[r2SCAN+rVV10] VNi (Amm2, orthorhombic): average DOS within approximately ±0.2 eV of the Fermi level = 1.352 states/eV per atom, energy relative to the CsCl-type phase = -51.25 meV per atom
[DFT-PBEsol] Ti5Ga2N3 (R-3m), at 6 GPa: average DOS within approximately ±0.2 eV of the Fermi level = 0.496 states/eV per atom
[SOGGA] Fe2Pd3Pt2Ni (Amm2), -4.5% uniaxial strain along [010], other dimensions held: average DOS within approximately ±0.2 eV of the Fermi level = 1.024 states/eV per atom, near-EF spin polarization = -29.49 %, highest spin moment of any atom = 2.828 μ_B, axial stress under uniaxial loading (tensile positive) = -22.69 GPa
[DFT-HSE06] P3Se4 (R-3m): average DOS within approximately ±0.2 eV of the Fermi level = 0.417 states/eV per atom
[rSCAN] Pd2Ni2GeSi (P4mm, tetragonal): average DOS within approximately ±0.2 eV of the Fermi level = 0.148 states/eV per atom
[DFT-r2SCAN] Ru4CoAu4 (I4/mmm, tetragonal): average DOS within approximately ±0.2 eV of the Fermi level = 0.783 states/eV per atom, near-EF spin polarization = -17.66 %, highest spin moment of any atom = 2.210 μ_B
[SCAN] Nb3Ta2Mo4 (P-3m1) (remark: doubtful): average DOS within approximately ±0.2 eV of the Fermi level = 0.658 states/eV per atom
[DFT-PBEsol] Nb2NiPt (P2/m, monoclinic): average DOS within approximately ±0.2 eV of the Fermi level = 0.953 states/eV per atom
[DFT-PBEsol] A15 V3Pt (Pm-3n), at 4.5 GPa: average DOS within approximately ±0.2 eV of the Fermi level = 1.393 states/eV per atom
[DFT-r2SCAN] Cr4NiGaC2 (P-6m2), +1.5% uniaxial strain along [11-20], other dimensions held: average DOS within approximately ±0.2 eV of the Fermi level = 0.972 states/eV per atom, energy difference ΔE with respect to the unstrained lattice = 2.772 meV per atom, axial stress under uniaxial loading (tensile positive) = 5.549 GPa
[DFT-r2SCAN] La2Pt4GaAl3 (P-4m2, tetragonal): average DOS within approximately ±0.2 eV of the Fermi level = 0.722 states/eV per atom, single-crystal elastic constant C11 = 153.2 GPa, single-crystal elastic constant C12 = 84.24 GPa, single-crystal elastic constant C13 = 123.8 GPa, single-crystal elastic constant C33 = 151.6 GPa, single-crystal elastic constant C44 = 44.43 GPa
[MS1] La2Sn2Ge (Cmcm): average DOS within approximately ±0.2 eV of the Fermi level = 0.702 states/eV per atom